First-principles data

When defect complex of an oxygen vacancy and an added nitrogen atom near the a-HfO$_2$/a-SiO$_2$ heterointerface (5.5 Å from interface 1 on the amorphous HfO$_2$ side) is calculated with HISS (remark: one site in one model; the passivant doesn't stay bonded at the defect; the defect moves or rebonds away from this site; includes a wider rearrangement of the stack; an unsure charge correction; the same calculation in HSE06 missed its lab check), the (+5/+4) charge transition level above the VBM of amorphous HfO$_2$ is 2.22 eV.
We ran HSE06 on oxygen vacancy near the interface of germanium (001) with HfO$_2$ (1.1 Å into the amorphous HfO2 from interface 2, the lower (001) face of Ge against HfO2, at a site bonded to 1 Ge + 1 Hf) (remark: one site in one model; one charge is only metastable; includes a wider rearrangement of the stack; a nearby site is lower; a lower state of another sort isn't counted; not converged with the cell's size; this method missed its lab check) and found that its (0/-2) charge transition level above the VBM of amorphous HfO$_2$ is 3.43 eV and its thermodynamic transition level (0/-2), energy below the conduction band minimum of amorphous HfO$_2$ is 2.13 eV.
We ran HSE06 on an O vacancy near the interface of amorphous HfO2 on amorphous Al2O3 (5.5 Å into the amorphous HfO2 from interface 1, at a site bonded to 3 Hf) (remark: one site in one model; not converged with the cell's size; a lower structure may be missing; this method missed its lab check) and found that its (+2/0) charge transition level above the VBM of amorphous HfO$_2$ is 4.40 eV, its thermodynamic transition level (+2/0), energy below the conduction band minimum of amorphous HfO$_2$ is 1.15 eV, its (+2/0) charge transition level above the VBM of amorphous Al$_2$O$_3$ is 4.58 eV and its thermodynamic transition level (+2/0), energy below the conduction band minimum of amorphous Al$_2$O$_3$ is 0.86 eV.
We ran HSE06 on As vacancy close to the GaAs(110)/HfO$_2$ interface (5.0 Å deep in GaAs, measured from interface 1 (upper (110) face of GaAs against HfO$_2$), 4 Ga neighbours) (remark: one site in one model; one charge is only metastable; this method missed its lab check) and found that its (+2/+1) charge transition level above the VBM of amorphous HfO$_2$ is 3.12 eV and its thermodynamic transition level (+2/+1), energy below the conduction band minimum of amorphous HfO$_2$ is 2.44 eV.